DFT results

r2SCAN fit to orders, Monte Carlo predicts that the strontium iron oxide SrFe2O4 (space group Ama2) (transition: Néel) has a Néel temperature TN from a fit to the energies of magnetic orderings of 1117 K.

PBEsol, fully quasi-harmonic predicts that Hf6Ti7B16 (space group Imm2) has a mean linear thermal expansion coefficient at 300 K (full QHA, PBEsol) of 5.8 10⁻⁶/K.

the learned potential PET-OMATPES, at its own relaxed structure and not DFT's predicts that the thorium cobalt germanide Th2CoGe3 (space group Cmmm) has a volume after relaxation with a machine learning potential of 21.76 A^3/atom, a formation energy ΔEf with structures relaxed and evaluated by a machine-learned interatomic potential of -0.622 eV atom⁻¹ and a ΔE_MLIP vs. competing phases (all phases MLIP-relaxed) of 131 meV atom⁻¹.

r2SCAN+rVV10 predicts that NbVO3(OH) (space group P1) has a magnetic moment per atom of 0.00 μB/atom.

r2SCAN+D4 gives NH4IO3 (space group R3) a magnetic moment per atom of 0.00 μB/atom.

r2SCAN+U predicts that the strontium gadolinium iron oxide SrGd2Fe2O7 (space group Cmc2_1) has a magnetic moment per atom of 0.00 μB/atom.

r2SCAN+U predicts that the plutonium vanadium oxide PuVO3 (space group Pnma) has a volume of 11.8 A^3/atom.

r²SCAN gives the strontium calcium titanium nitride SrCaTi2N4 (space group P4/nmm) a computed min. direct gap of 1.17 eV.